compound  case  method  remark  result
SiMe2(NMe2)2 adsorbed on a free sheet of graphene  adsorbed as the whole molecule, 0.77 per square nanometre  rev-vdW-DF2//r²SCAN+rVV10  not checked against measurements  adsorption energy (negative if bound) -0.50 eV
hexafluoroacetylacetone (enol) adsorbed on Ge(100)-(2×1), with one Cl on each dimer atom  coverage 0.78 per nm², intact  ωB97M-V//r²SCAN+rVV10  not checked against measurements  adsorption energy (negative if bound) -0.42 eV
HCOOH/α-cristobalite SiO2(101) with 4.9 Si–CH3 nm⁻²  adsorbed as the whole molecule, 0.61 per square nanometre  r²SCAN+rVV10  not checked against measurements  adsorption energy (negative if bound) -0.48 eV
H2S at the OH-terminated 4H-SiC(0001) surface, one OH per topmost Si  adsorbed as the whole molecule, 1.02 per square nanometre  RPA@PBEsol//r²SCAN+rVV10  not checked against measurements; an idealized termination  adsorption energy (negative if bound) -0.14 eV
BuNH2 adsorbed on β-Si3N4(0001) with 6.0 NH2 and 6.0 NH per nm²  adsorbed as the whole molecule, 0.67 per square nanometre  RPBE-D3//r²SCAN+rVV10  not checked against measurements  adsorption energy (negative if bound) -0.53 eV
AlF adsorbate on the Al/Co-terminated CoAl(110) facet  -  r²SCAN+rVV10//rev-vdW-DF2  the same calculation in rev-vdW-DF2 missed its lab check; the slab's lower magnetic state isn't used  adsorption energy E_ads (negative = bound) -3.38 eV; energy of formation from Al(s), HF(g) and H2(g) -2.93 eV
C2H6 on an initially clean (100) surface of MgO  adsorbed as the whole molecule, 0.71 per square nanometre  HSE06-D3//r²SCAN+rVV10  -  adsorption energy (negative if bound) -0.35 eV
SiCl4 on m-HfO2(-111) bearing 2.3 singly coordinated OH, 2.3 bridging OH and 2.3 molecular H2O per nm²  adsorbed as the whole molecule, 0.76 per square nanometre  ωB97M-V//r²SCAN+rVV10  not checked against measurements; at best metastable, as a reacted form is lower in r2SCAN+rVV10; a bond of the surface opens  adsorption energy (negative if bound) -1.60 eV
CH3CHCH2 on the silicon-terminated IrSi(011) surface, Miller index referred to axes b < a < c  -  optB88-vdW//rev-vdW-DF2  the same calculation in rev-vdW-DF2 missed its lab check  adsorption energy E_ads (negative = bound) -1.09 eV; formation energy with CH4(g) and H2(g) as reference states 1.71 eV
ZnEt2 adsorbed on a free monolayer of h-BN  adsorbed as the whole molecule, 0.74 per square nanometre  rev-vdW-DF2//r²SCAN+rVV10  not checked against measurements  adsorption energy (negative if bound) -0.44 eV
imidazole adsorbed on Si(100)-(2×1), with one Cl on each dimer atom  adsorbed as the whole molecule, 0.85 per square nanometre  RPBE-D3//r²SCAN+rVV10  not checked against measurements; a bond of the surface opens  adsorption energy (negative if bound) -0.13 eV
surface-bound CH3CH(CH3)NCCH2 on silicon-terminated CoSi2(111)  -  rev-vdW-DF2  this method missed its lab check  adsorption energy E_ads (negative = bound) -2.45 eV; formation energy taking CH4(g), NH3(g) and H2(g) as reference states 3.71 eV